Within r²SCAN shifted to the HSE06 gap, MgCs₂GeO₄ [#7] is found to have a lowest photon energy with direct absorption coefficient α_dir ≥ 1 μm⁻¹ of 6.09 eV, a calculated excess of the optical onset over the energy gap of 0.66 eV, a lowest photon energy with direct absorption coefficient α_dir ≥ 10 μm⁻¹ of 6.75 eV, a coefficient of direct absorption for 589 nm light of 0.00 per μm and an ideal solar conversion efficiency of a 0.5 micron thick PV cell without phonon-assisted absorption of 0.0 %.

TmTlLiCl₅ [#15] was studied in r²SCAN+rVV10 shifted to the HSE06 gap (remark: 4f levels left out), where its lowest photon energy with direct absorption coefficient α_dir ≥ 1 μm⁻¹ equals 5.59 eV, its calculated excess of the optical onset over the energy gap equals 0.29 eV, its lowest photon energy with direct absorption coefficient α_dir ≥ 10 μm⁻¹ equals 5.90 eV, its coefficient of direct absorption for 589 nm light equals 0.00 per μm and its ideal solar conversion efficiency of a 0.5 micron thick PV cell without phonon-assisted absorption equals 0.0 %.

Th(NO₃)₂(OH)₂·2H₂O [#15] was studied in r²SCAN+rVV10 shifted to the HSE06 gap, where its lowest photon energy with direct absorption coefficient α_dir ≥ 1 μm⁻¹ equals 5.71 eV, its calculated excess of the optical onset over the energy gap equals 0.18 eV, its lowest photon energy with direct absorption coefficient α_dir ≥ 10 μm⁻¹ equals 6.14 eV, its coefficient of direct absorption for 589 nm light equals 0.00 per μm and its ideal solar conversion efficiency of a 0.5 micron thick PV cell without phonon-assisted absorption equals 0.0 %.

Within r²SCAN shifted to the HSE06 gap, Ga₄SrO₇ [#31] is found to have a lowest photon energy with direct absorption coefficient α_dir ≥ 1 μm⁻¹ of 4.54 eV, a calculated excess of the optical onset over the energy gap of 0.08 eV, a lowest photon energy with direct absorption coefficient α_dir ≥ 10 μm⁻¹ of 5.23 eV, a coefficient of direct absorption for 589 nm light of 0.00 per μm and an ideal solar conversion efficiency of a 0.5 micron thick PV cell without phonon-assisted absorption of 0.0 %.

Mn₂CoO₆ [#12] was studied in r²SCAN+U+rVV10 shifted to the HSE06 gap, where its lowest photon energy with direct absorption coefficient α_dir ≥ 1 μm⁻¹ equals 2.95 eV, its calculated excess of the optical onset over the energy gap equals 0.40 eV, its lowest photon energy with direct absorption coefficient α_dir ≥ 10 μm⁻¹ equals 3.22 eV, its coefficient of direct absorption for 589 nm light equals 0.00 per μm and its ideal solar conversion efficiency of a 0.5 micron thick PV cell without phonon-assisted absorption equals 4.3 %.

Within r²SCAN shifted to the HSE06 gap, itsiite (CaBa₂Si₄B₂O₁₄) is found to have a lowest photon energy with direct absorption coefficient α_dir ≥ 1 μm⁻¹ of 7.31 eV, a calculated excess of the optical onset over the energy gap of 0.63 eV, a lowest photon energy with direct absorption coefficient α_dir ≥ 10 μm⁻¹ of 8.42 eV, a coefficient of direct absorption for 589 nm light of 0.00 per μm and an ideal solar conversion efficiency of a 0.5 micron thick PV cell without phonon-assisted absorption of 0.0 %.

Al₂EuS₄ [#66] was studied in r²SCAN shifted to the HSE06 gap, where its lowest photon energy with direct absorption coefficient α_dir ≥ 1 μm⁻¹ equals 3.38 eV, its calculated excess of the optical onset over the energy gap equals 0.17 eV, its lowest photon energy with direct absorption coefficient α_dir ≥ 10 μm⁻¹ equals 7.13 eV, its coefficient of direct absorption for 589 nm light equals 0.00 per μm and its ideal solar conversion efficiency of a 0.5 micron thick PV cell without phonon-assisted absorption equals 1.8 %.

Within r²SCAN shifted to the HSE06 gap, Cs₂PF₈ [#12] is found to have a lowest photon energy with direct absorption coefficient α_dir ≥ 1 μm⁻¹ of 4.50 eV, a calculated excess of the optical onset over the energy gap of 0.10 eV, a lowest photon energy with direct absorption coefficient α_dir ≥ 10 μm⁻¹ of 5.09 eV, a coefficient of direct absorption for 589 nm light of 0.00 per μm and an ideal solar conversion efficiency of a 0.5 micron thick PV cell without phonon-assisted absorption of 0.0 %.

Within r²SCAN shifted to the HSE06 gap, Rb3PdF5 [P4/mbm] is found to have a lowest photon energy with direct absorption coefficient α_dir ≥ 1 μm⁻¹ of 4.79 eV, a calculated excess of the optical onset over the energy gap of 0.08 eV, a lowest photon energy with direct absorption coefficient α_dir ≥ 10 μm⁻¹ of 7.36 eV, a coefficient of direct absorption for 589 nm light of 0.00 per μm and an ideal solar conversion efficiency of a 0.5 micron thick PV cell without phonon-assisted absorption of 0.0 %.

Within r²SCAN+rVV10 shifted to the HSE06 gap, InK₂CsBr₄ [#10] is found to have a lowest photon energy with direct absorption coefficient α_dir ≥ 1 μm⁻¹ of 4.08 eV, a calculated excess of the optical onset over the energy gap of 0.14 eV, a lowest photon energy with direct absorption coefficient α_dir ≥ 10 μm⁻¹ of 4.43 eV, a coefficient of direct absorption for 589 nm light of 0.00 per μm and an ideal solar conversion efficiency of a 0.5 micron thick PV cell without phonon-assisted absorption of 0.0 %.

GdLiCl₄ [#88] was studied in r²SCAN shifted to the HSE06 gap, where its lowest photon energy with direct absorption coefficient α_dir ≥ 1 μm⁻¹ equals 5.85 eV, its calculated excess of the optical onset over the energy gap equals 0.06 eV, its lowest photon energy with direct absorption coefficient α_dir ≥ 10 μm⁻¹ equals 5.97 eV, its coefficient of direct absorption for 589 nm light equals 0.00 per μm and its ideal solar conversion efficiency of a 0.5 micron thick PV cell without phonon-assisted absorption equals 0.0 %.

Within r²SCAN+rVV10 shifted to the HSE06 gap, RbCsGeSe₂S [#12] is found to have a lowest photon energy with direct absorption coefficient α_dir ≥ 1 μm⁻¹ of 3.25 eV, a calculated excess of the optical onset over the energy gap of 0.30 eV, a lowest photon energy with direct absorption coefficient α_dir ≥ 10 μm⁻¹ of 3.78 eV, a coefficient of direct absorption for 589 nm light of 0.00 per μm and an ideal solar conversion efficiency of a 0.5 micron thick PV cell without phonon-assisted absorption of 2.3 %.

KUSi2O7 [P4/mbm] was studied in r²SCAN+U shifted to the HSE06 gap, where its lowest photon energy with direct absorption coefficient α_dir ≥ 1 μm⁻¹ equals 5.22 eV, its calculated excess of the optical onset over the energy gap equals 1.21 eV, its lowest photon energy with direct absorption coefficient α_dir ≥ 10 μm⁻¹ equals 5.41 eV, its coefficient of direct absorption for 589 nm light equals 0.00 per μm and its ideal solar conversion efficiency of a 0.5 micron thick PV cell without phonon-assisted absorption equals 0.0 %.

Within r²SCAN+rVV10 shifted to the HSE06 gap, In₂NaRbBr₈ [#119] is found to have a lowest photon energy with direct absorption coefficient α_dir ≥ 1 μm⁻¹ of 4.10 eV, a calculated excess of the optical onset over the energy gap of 0.03 eV, a lowest photon energy with direct absorption coefficient α_dir ≥ 10 μm⁻¹ of 4.64 eV, a coefficient of direct absorption for 589 nm light of 0.00 per μm and an ideal solar conversion efficiency of a 0.5 micron thick PV cell without phonon-assisted absorption of 0.0 %.

Within r²SCAN+rVV10 shifted to the HSE06 gap, C₁₆H₁₂Br₂CuN₈ [#2] is found to have a lowest photon energy with direct absorption coefficient α_dir ≥ 1 μm⁻¹ of 3.06 eV, a calculated excess of the optical onset over the energy gap of 0.16 eV, a lowest photon energy with direct absorption coefficient α_dir ≥ 10 μm⁻¹ of 4.12 eV, a coefficient of direct absorption for 589 nm light of 0.00 per μm and an ideal solar conversion efficiency of a 0.5 micron thick PV cell without phonon-assisted absorption of 3.4 %.

NH₄NaSO₄·2H₂O [#19] was studied in r²SCAN+rVV10 shifted to the HSE06 gap, where its lowest photon energy with direct absorption coefficient α_dir ≥ 1 μm⁻¹ equals 8.00 eV, its calculated excess of the optical onset over the energy gap equals 0.97 eV, its lowest photon energy with direct absorption coefficient α_dir ≥ 10 μm⁻¹ equals 9.05 eV, its coefficient of direct absorption for 589 nm light equals 0.00 per μm and its ideal solar conversion efficiency of a 0.5 micron thick PV cell without phonon-assisted absorption equals 0.0 %.